Task: estimate the DFT (r2SCAN) result for Y4ZnN2S (P-6m2).
Answer: mean Bader basin volume (Y) 15.0 Å³, mean Bader basin volume (Zn) 30.9 Å³, mean Bader basin volume (N) 17.0 Å³ and mean Bader basin volume (S) 25.3 Å³

Q: What does DFT (r2SCAN) give for Co2ThSi2 (I4/mmm)?
A: The mean Bader basin volume (Th) is 20.4 Å³, the mean Bader basin volume (Co) is 13.6 Å³ and the mean Bader basin volume (Si) is 15.4 Å³.

Task: estimate the DFT (r2SCAN) result for Lu4Ca3O9 (R3).
Answer: mean Bader basin volume (Ca) 12.8 Å³, mean Bader basin volume (Lu) 12.0 Å³ and mean Bader basin volume (O) 15.9 Å³

Q: What does DFT (r2SCAN) give for Sn2AgBa8 (C2/m)?
A: The mean Bader basin volume (Ba) is 40.8 Å³, the mean Bader basin volume (Ag) is 58.4 Å³ and the mean Bader basin volume (Sn) is 62.8 Å³.